When a surface Mo atom (bonded to H and 10 Mo; level with the adsorbate-free surface's top heavy atom; one of 4 alike) beside reacted SiH3(NMe2) (split into C2H6NSi (on Mo) and 3 × H (on Mo)) on pristine Mo(110) (surface coverage 0.89 nm⁻²) is calculated with r2SCAN ΔSCF on r2SCAN+rVV10 geometries (remark: its lab check passed, but had no case like this; other products may be lower), the core-level Mo 3d5/2 binding energy (from the Fermi level, calibrated to one measured line) is 227.73 eV, the core-level Mo 3d5/2 binding-energy shift (relative to the substrate's own line) is -0.17 eV, the initial-state part of the Mo 3d5/2 shift (relative to the substrate's own line) is -0.05 eV and the final-state (screening) part of the Mo 3d5/2 shift (relative to the substrate's own line) is -0.12 eV.